Computed values

Compound & Symmetry & Case & Method & Remark & Result \\
\hline
reaction Al(N(CH3)2)2(CH3)* → Al(N(CH3)2)2* + CH3* on Al-terminated Al3Ti(110) & - & - & RPBE//rev-vdW-DF2 & - & activation energy from the adsorbed reactant 0.68 eV; transition-state energy relative to the gas-phase reactant -0.42 eV \\
bare TiN(100) & - & bis(tert-butylimido)bis(dimethylamido)molybdenum adsorbed on a full inhibitor layer of acetylacetone (enol) (bound by Hacac → C5H7O2* + ½ H2; 3.4 per nm²), less one molecule per cell,, 1.78 nm² cell & transition-state theory on optB88-vdW//r²SCAN+rVV10 & not checked against measurements; with estimated vibrations & Arrhenius activation energy for molecular desorption (250 °C) 0.89 eV; log10 of the first-order rate constant for molecular desorption in s⁻¹ at 150 °C 9.1; log10 of the first-order rate constant for molecular desorption in s⁻¹ at 250 °C 11.2; log10 of the first-order rate constant for molecular desorption in s⁻¹ at 350 °C 12.5 \\
gas-phase reaction Ti(C5Me5)(NEt2)3 → Ti(C5Me5)(NEt2)2 + NEt2 & - & - & r²SCAN-D4//PBE0-D3(BJ) & not checked against measurements & ΔH$_{diss}$(298 K) of the bond 240.1 kJ mol⁻¹ \\
the reaction Si3H8* + Br* → SiH3SiH2SiH2* + HBr* on Si-terminated C49-TiSi2(021) (axes a < c < b) & - & - & RPBE//rev-vdW-DF2 & not checked against measurements; an adsorbate has partly split & reaction energy with each species adsorbed separately 0.70 eV \\
cyclo-[CH(SiI$_2$)CHCHCHCH] on Si-terminated NbSi$_2$(10$\bar{1}$2) & - & - & rev-vdW-DF2 & a bond is so stretched that an adsorbate may be little more than its pieces; some starts fell apart, so it may be short-lived & d(Si–I) in the adsorbate 2.66 Å; d(Si–C) in the adsorbate 1.90 Å; length of the longest C-C bond within the adsorbed species 1.55 Å \\
clean TiO$_2$ anatase (101) & - & ordered monolayer of the sulfonic acid C8H18O3S (R-SO3H → RSO3* + H*, R = octyl, H* on a surface anion), grafting density 2.58 molecules/nm², 1 per simulation cell & rev-vdW-DF2 & - & no. of gauche bonds in tails 0 per cell; mean number of adsorbate–substrate bonds 2 per molecule; mean molecule–substrate oxygen–titanium bond distance 2.09 Å \\
a free-standing (11-20) film of 6 cation layers cut from α (corundum, R-3c) Ga2O3 & - & indexed on a 5.0 × 5.0 × 13.4 Å cell, with 4 H2O taken up on each face per 39 Å² cell & LDA on r²SCAN+rVV10 geometries & the same calculation in r2SCAN+rVV10 missed its lab check & surface energy per unit area (mean of both faces, relative to the crystal and free H2O at 0 K) -1.01 J m-2; energy of adsorption on the initially bare film, per H$_2$O (negative when energetically favoured) -1.677 eV \\
gas-phase reaction LaCl2(OtBu) → LaCl2 + OtBu & - & - & a collision-limit estimate on ωB97M(2)//PBE0-D3(BJ) & not checked against measurements & common logarithm of an upper bound on the high-pressure-limit rate constant in s⁻¹ at 200 °C -36.6; common logarithm of an upper bound on the high-pressure-limit rate constant in s⁻¹ at 300 °C -26.9; common logarithm of an upper bound on the high-pressure-limit rate constant in s⁻¹ at 400 °C -20.1 \\
CuAu-I Ga$_{0.5}$Al$_{0.5}$As & - & fluorine interstitial, ordered alloy & DD-RSH-CAM & - & d$_{min}$(F–Al), q = +1 1.72 Å; d$_{min}$(F–Al), q = -1 1.92 Å \\
α-cristobalite SiO$_2$(101) slab with a surface F density of 4.9 atoms/nm² & - & C atom (bonded to 3 H and Al; one of 2 alike) of intact adsorbed AlMe2Cl, adsorbate coverage of 0.61 per nm² & r²SCAN on r²SCAN+rVV10 geometries & - & ground-state QTAIM charge of C -0.76 e; final-state Bader charge of C, including the core-hole charge -1.38 e; adsorbate's uptake of Bader electrons in response to core ionisation (overstates the charge transfer) 0.04; initial-state C 1s CLS range over like atoms (max − min) 0.06 eV \\
180° DW on (100) in o-HfO$_2$ (Pca21) & - & same tetragonal pattern in both domains, half-unit-cell polar-layer offset, 0% strain along a and +1.5% along b, both perpendicular to the polarization & r²SCAN+rVV10 & - & avg. Hf bond length, mid-domain 2.150 Å; average bond length of Hf at the domain wall 2.157 Å; ⟨d(Hf)⟩, saddle point of wall motion 2.143 Å \\
reaction Ru(Me-amd)2(CO)* → Ru(Me-amd)2* + CO* on Ru(0001) & - & Me-amd: N,N'-dimethylacetamidinate & rev-vdW-DF2 & an earlier saddle may be higher & length of the breaking Ru-O bond in the transition state 2.47 Å; TS imaginary mode frequency with a frozen slab (absolute value) 130 cm-1; q$_{ads}$(TS), net Bader charge -0.67 e; ZPVE correction to the forward barrier height -0.03 eV \\
gas-phase dissociative ionization e⁻ + SiMe3Et → SiMe2Et + CH3⁺ + 2 e⁻ & - & - & r²SCAN-D4//ωB97X-D3(BJ) & not checked against measurements & thermodynamic threshold (T = 0 K) 13.77 eV \\
OsSi & Pm$\bar{3}$m, cubic & random distribution of silicon vacancies, Si-site fraction 12%, overall site fraction 6.1/100 & PBEsol & - & typical Si–Si nearest-neighbor distance 2.89 Å; typical nearest-neighbor distance from Si to Os 2.46 Å; typical Os–Os nearest-neighbor distance 2.88 Å \\
interstitial F in amorphous In-Ga-Zn oxide (In:Ga:Zn = 2:3:1) & - & at a site where it rests at charge -1 as a fluoride ion, with F bonded to In at 2.22 Å, In at 2.29 Å, Fermi level at the conduction band minimum, against ½F2 & HSE06 & a learned potential made the glass; not checked against measurements; one site in one model & formation energy in charge state -1 -3.56 eV \\
gaseous GaMe2(NHMe)⁻ & - & doublet, anion of: dimethyl(methylamido)gallium & ωB97X-D3(BJ) & the ion is at best metastable & net atomic charge of gallium in the Hirshfeld scheme 0.05 e; Hirshfeld fragment charge per coordinated methyl group -0.33 e; Hirshfeld charge on the methylamido ligand -0.39 e; Hirshfeld spin population on the Ga atom 0.70; Hirshfeld spin population on each methyl ligand 0.1; Hirshfeld spin population on the methylamido ligand 0.11 \\
m-ZrO$_2$($\bar{1}$11) hydroxylated with 4.5 bridging OH nm⁻² & - & reaction Hf(NEtMe)4 → Hf(NEtMe)3* + NEtMe* (with further changes of bonds; Hf(NEtMe)4 = tetrakis(ethylmethylamido)hafnium), supercell area 1.33 nm², p$_{gas}$ = 10 Pa & transition-state theory on ωB97M-V//r²SCAN+rVV10 & r2SCAN+rVV10 missed its lab check on sticking probabilities; a higher saddle may lie on the way; an upper limit; includes a rearrangement of the surface; no saddle was found; other bonds change too & log10 of the net rate per site in s⁻¹ at 150 °C, for this reaction in the absence of competing ones 4.1; log10 of the net rate per site in s⁻¹ at 250 °C, for this reaction in the absence of competing ones 4.1; log10 of the net rate per site in s⁻¹ at 350 °C, for this reaction in the absence of competing ones 4.0; log10 of the net rate per site in s⁻¹ at 450 °C, for this reaction in the absence of competing ones 4.0 \\
the coincidence interface of Al3Sc(111) with Ta-terminated WC-type TaN(0001) & - & matched at 1:4 surface cells, rotated by 0°, TaN strained by -1.6% and -1.6% & RPBE & not checked against measurements; an idealized interface; its electronic or magnetic state is unsure & work of separation for cleavage within the Al$_3$Sc, with its interfacial layer left attached 2.33 J m-2 \\
W & Im$\bar{3}$m, cubic & vacancy-assisted silicon migration, replacing tungsten, with a tungsten-site vacancy as its partner & r²SCAN & - & Q$_B$(Si, TS) from Bader charge analysis -0.43 e; μ(Si) at the transition state 0.0 μ_B; transition-state relaxation volume -8.0 Å3; minimum Si-W distance at the transition state 2.65 Å \\
GaN & - & vacant nitrogen site, charge state 0, total spin 1/2, point group approx. Cs & PBEsol on HSE06 geometries & - & net spin magnetization summed over all Ga sites 0.62 electrons; net spin magnetization summed over all N sites 0.38 electrons \\
Si(111) surface with all other sites capped by H & - & band of the antisymmetric Si-H stretch of SiH3 bonded to Si (2 modes per cell) at the reacting site after the step SiH4(g) → SiH3* + H* (at two neighbouring top atoms (bare Si and bare Si)), 1.2 nm² supercell & PBEsol & not checked against measurements; the product may have lower forms; rough, from few k-points & in-plane IR intensity per cell (x + y) 200 km/mol \\
free-standing InSe monolayer with an H adatom & - & - & r²SCAN+rVV10 & the same atoms are lower as another defect; not checked against measurements & E$_{form}$ (neutral, from H$_2$ gas) 1.70 eV \\
gas-phase dissociative electron attachment e⁻ + La(OMe)3 → La(OMe)2⁻ + OCH3 & - & - & B2GP-PLYP-D3(BJ)//ωB97X-D3(BJ) & not checked against measurements & thermodynamic threshold (T = 0 K) 3.98 eV \\
Sn_S point defect in suspended monolayer 1T-HfS$_2$ & - & - & HSE06 & a carrier spreads over the cell; such sites, shapes and spins missed their lab check & total spin magnetization for charge state +1 1 μ_B; shortest Sn–S bond length, charge state +1 2.70 Å; net Bader charge of Sn in the +1 charge state 0.43 e \\
gaseous GeH2(C2H4) & - & name: (ethylene)dihydridogermanium & ωB97M-V without VV10//ωB97X-D3(BJ) & - & permanent dipole moment (PDM) 2.05 D \\
gas-phase reaction MoCl5 + SiH3NHSiH3 → Mo(N(SiH3)2)Cl4 + HCl & - & second reactant: a molecular model of an imide bridge; surface modeled: silicon nitride & transition-state theory with Eckart tunneling on PW6B95-D3(BJ)//ωB97X-D3(BJ) (ωB97X-V for some structures) & not checked against measurements & log10 of the high-pressure-limit rate constant (cm³ molecule⁻¹ s⁻¹) at 100 °C -20.4; log10 of the high-pressure-limit rate constant (cm³ molecule⁻¹ s⁻¹) at 200 °C -19.5; log10 of the high-pressure-limit rate constant (cm³ molecule⁻¹ s⁻¹) at 300 °C -18.8; log10 of the high-pressure-limit rate constant (cm³ molecule⁻¹ s⁻¹) at 400 °C -18.3 \\
the aqueous cleavage of the Si-N bond of SiF3-NHSi(OH)3 (a cluster model of silicon nitride) by HF2⁻ & - & 3 further explicit waters, etchant at 1 mol/L, associative path & ωB97M-V/SMD//B3LYP-D4 & this method missed its lab check; the change with temperature is unreliable; ωB97M-V's Si-N barriers are far below those from measured etch rates & Gibbs free energy barrier at 80 °C (largest rise from the reactants or any preceding minimum) 30.6 kJ mol⁻¹; lg(k/s⁻¹) per bond from Eyring theory at 80 °C and c(etchant) = 1 mol/L 8.3 \\
gaseous PbF4 & - & name: lead tetrafluoride & B2GP-PLYP-D3(BJ)//ωB97X-D3(BJ) & not checked against measurements; spin-contaminated & vertical IP 15.09 eV \\
InAs (F-43m) with Ge on 6.25% of the In sites (1.1×10²¹ cm⁻³) & - & periodic array of neutral dopants, at the undoped r2SCAN+rVV10 lattice, no spin-orbit coupling & TASK on r²SCAN geometries & the same calculation in HSE06 missed its lab check & theoretical electron-induced band gap change in the pristine host (jellium model, equal carrier density) -0.039 eV \\
gaseous Hf(OtBu)2 & - & name: bis(tert-butoxo)hafnium & PBE0-D3(BJ)//ωB97X-D3(BJ) & not checked against measurements & vertical IP 6.14 eV; adiabatic IE 5.71 eV; adiabatic electron affinity 0.25 eV; negative-ion vertical detachment energy 0.55 eV \\
clean (110)-oriented RuAl surface & - & O atom (in O3Ru; bonded to Ru, and to Al and Ru of the surface) of reacted RuO4 (split into O2Ru (on Al and Ru) and 2 × O (on Al and Ru)), adsorbate coverage of 1.00 per nm² & PBEsol ΔSCF on r²SCAN+rVV10 geometries & not checked against measurements; other products may be lower & O 1s binding energy plus the adsorbate-free surface's work function minus the 1s binding energy of O bonded to Ru in gaseous RuO$_4$ -4.38 eV \\
a-InZnO (In:Zn = 1:2) & - & Zn atom (bonded to 5 O; to 4 O without the defect; 2.53 Å from the defect) at interstitial H (charge -1; as a hydroxyl; nearest metals Zn at 2.5 Å, Zn at 2.5 Å, Zn at 2.6 Å, Zn at 2.6 Å and In at 2.7 Å) & LAK on r²SCAN geometries & such values missed their lab check; a learned potential made the glass; it may ionize in a larger cell; metals trap two of the electrons, and in HSE06 such forms are almost never as stable as charge +1 & ⁶⁷Zn C_Q -12.8 MHz \\